MS0 run on tetragonal HfTiAuCu in P4mm, (110)-oriented surface, 11.6 Å thick finished: theoretical energy band gap = 0.0 eV
optPBE-vdW run on enargite (Cu3AsS4), platinum-for-arsenic substitution (Pt_As), 1 of 4 replaced (remark: doubtful: it includes the strain energy of another functional's geometry) finished: substitutional energy = 0.4 eV
DFT-r2SCAN run on orthorhombic Ba5Ge2Bi in Fmmm, silicon-for-germanium substitution (Si_Ge), 1 of 8 replaced finished: substitutional energy = 0.5 eV
rVV10 run on Ga2Se3 in C2/m, sheet, 1 layer finished: m_e* = 0.19 m_e
DFT (LDA) run on rhombohedral elemental antimony, scandium on a lattice site (Sc_Sb), 3.12% Sc-doped finished: density of states N(E) averaged over approximately E_F ± 0.4 eV = 0.236 states/eV per atom
DFT-PBEsol run on palmierite-type Ba3Nb2O8 in R-3m, Hf substituting for Nb, 1 in 4 finished: substitutional energy = 2.0 eV
PBEsol+DMFT run on tetragonal LaRuAsO in P4/nmm, (100)-oriented surface, 4.1 Å thick finished: max. long-lived d moment (PM state) = 0.279 μ_B, instantaneous d-shell moment (maximum over sites) = 1.526 μ_B
DFT-r2SCAN run on VPO4F in C2/c, Fe substituting for V, 1 in 4 (remark: doubtful: it includes the strain energy of another functional's geometry) finished: substitutional energy = 3.7 eV